Computed values

* Zr3MoC2N2 (Cm): r²SCAN shortest distance between two atoms 2.149 Å